DFT results

When LiSrScBr6 (P-31c) is calculated with r2SCAN+rVV10 shifted to the HSE06 gap, the E_onset (direct absorption, α = 1/μm) is 4.64 eV, the calculated optical absorption onset relative to E_g is 0.05 eV, the E_onset (direct absorption, α = 10/μm) is 4.69 eV, the optical absorption coefficient for vertical transitions at a wavelength of 589 nm is 0.00 per μm and the theoretical maximum power conversion efficiency of a 0.5 μm thick solar cell from direct absorption is 0.0 %.
When orthorhombic Cs4Fe3F10 (cesium iron fluoride) (#64) is calculated with r2SCAN+U shifted to the HSE06 gap, the E_onset (direct absorption, α = 1/μm) is 3.78 eV, the calculated optical absorption onset relative to E_g is 0.00 eV, the E_onset (direct absorption, α = 10/μm) is 8.03 eV, the optical absorption coefficient for vertical transitions at a wavelength of 589 nm is 0.00 per μm and the theoretical maximum power conversion efficiency of a 0.5 μm thick solar cell from direct absorption is 0.2 %.
We ran r2SCAN+rVV10 shifted to the HSE06 gap on orthorhombic CsNa5Se3 (cesium sodium selenide) (#63) and found that its E_onset (direct absorption, α = 1/μm) is 2.96 eV, its calculated optical absorption onset relative to E_g is 0.06 eV, its E_onset (direct absorption, α = 10/μm) is 3.94 eV, its optical absorption coefficient for vertical transitions at a wavelength of 589 nm is 0.00 per μm and its theoretical maximum power conversion efficiency of a 0.5 μm thick solar cell from direct absorption is 5.0 %.
When Ga2Al4O9 (P-3c1) is calculated with r2SCAN shifted to the HSE06 gap, the E_onset (direct absorption, α = 1/μm) is 6.72 eV, the calculated optical absorption onset relative to E_g is 0.09 eV, the E_onset (direct absorption, α = 10/μm) is 7.33 eV, the optical absorption coefficient for vertical transitions at a wavelength of 589 nm is 0.00 per μm and the theoretical maximum power conversion efficiency of a 0.5 μm thick solar cell from direct absorption is 0.0 %.